Calculated properties

* TiKPSe5 (#12): r²SCAN+rVV10 band center ε_4p − E_VBM of occupied Se states -2.10 eV
* Sc3SeI4Cl3 (P3m1): r²SCAN+rVV10 band center ε_3p − E_VBM of occupied Cl states -3.30 eV
* CsTlCaCl6 (P312): r²SCAN+rVV10 band center ε_3p − E_VBM of occupied Cl states -0.79 eV
* TlNa2KCl4 (#10): r²SCAN+rVV10 band center ε_3p − E_VBM of occupied Cl states -1.79 eV
* Sc2Na3SbTe6 (#12): r²SCAN+rVV10 band center ε_5s − E_VBM of occupied Te states -10.56 eV, Te 5p electron count per atom (filled states) 4.8, band center ε_5p − E_VBM of occupied Te states -2.02 eV
* Zn2CeRbBr8 (#148): r²SCAN+U band center ε_3d − E_VBM of occupied Zn states -6.05 eV, Br 4p electron count per atom (filled states) 5.5, band center ε_4p − E_VBM of occupied Br states -1.94 eV
* PtTl2I4Br2 (#12): r²SCAN+rVV10 band center ε_5p − E_VBM of occupied I states -1.73 eV, Br 4p electron count per atom (filled states) 5.3, band center ε_4p − E_VBM of occupied Br states -2.28 eV
* ZnGa2Te4 (I-42m): r²SCAN+rVV10 band center ε_5s − E_VBM of occupied Te states -11.08 eV, Te 5p electron count per atom (filled states) 4.4, band center ε_5p − E_VBM of occupied Te states -2.54 eV
* BiTl2KBr6 (#146): r²SCAN+rVV10 band center ε_6s − E_VBM of occupied Bi states -9.29 eV, Bi 6p electron count per atom (filled states) 2.0, Br 4p electron count per atom (filled states) 5.4, band center ε_4p − E_VBM of occupied Br states -1.36 eV
* MgAcRbSe3 (#11): r²SCAN+rVV10 band center ε_4p − E_VBM of occupied Se states -1.16 eV
* AgInS2 (R-3m): r2SCAN band center ε_3p − E_VBM of occupied S states -2.90 eV
* auerbakhite (MnTl2As2S5): r2SCAN band center ε_4s − E_VBM of occupied As states -10.97 eV, As 4p electron count per atom (filled states) 2.8, S 3p electron count per atom (filled states) 4.6, band center ε_3p − E_VBM of occupied S states -2.98 eV
* TiInRb2Br6 (#14): r²SCAN+U+rVV10 band center ε_3d − E_VBM of occupied Ti states -2.12 eV, Br 4p electron count per atom (filled states) 5.5, band center ε_4p − E_VBM of occupied Br states -2.46 eV
* SnCu2I4 (#12): r²SCAN+rVV10 band center ε_5p − E_VBM of occupied I states -2.99 eV
* InSeBr (#14): r²SCAN+rVV10 band center ε_4p − E_VBM of occupied Br states -2.14 eV
* KTlPdBr6 (C2): r²SCAN+rVV10 band center ε_4d − E_VBM of occupied Pd states -1.77 eV, Br 4p electron count per atom (filled states) 5.3, band center ε_4p − E_VBM of occupied Br states -2.08 eV
* EuMnI4 (P2/m): r²SCAN+U+rVV10 band center ε_5p − E_VBM of occupied I states -3.86 eV
* CuYTe2 (#62): r²SCAN+rVV10 band center ε_5p − E_VBM of occupied Te states -2.93 eV
* BaSi2As2 (#105): r²SCAN+rVV10 band center ε_4p − E_VBM of occupied As states -2.78 eV
* AuAg2PS4 (#42): r2SCAN band center ε_3p − E_VBM of occupied S states -3.52 eV
* Cs4USe4 (I-42m): r²SCAN+rVV10 band center ε_4p − E_VBM of occupied Se states -1.34 eV
* CsCo2PuCl8 (R32): r²SCAN+U band center ε_5f − E_VBM of occupied Pu states -0.85 eV, Cl 3p electron count per atom (filled states) 5.5, band center ε_3p − E_VBM of occupied Cl states -2.42 eV
* IrSb3S6 (P21/m): r²SCAN+rVV10 band center ε_3p − E_VBM of occupied S states -3.71 eV
* URb2I2Cl4 (#139): r²SCAN+U band center ε_5p − E_VBM of occupied I states -1.17 eV, Cl 3p electron count per atom (filled states) 5.4, band center ε_3p − E_VBM of occupied Cl states -2.50 eV